Calculated properties

DFT (r2SCAN) predicts that Pd5 Se8 (F-43m, cubic) has a filled d-band upper edge position of -1.78 eV.